Computed values

With DFT-HSE06, we obtain for tetragonal BaTiO3 in P4mm (+1.8% shear strain between [100] and [001]) a theoretical VBM–CBM gap of 3.56 eV. In the lab, BaTiO3 (P4mm) shows a band gap of 3.3 eV (n-type).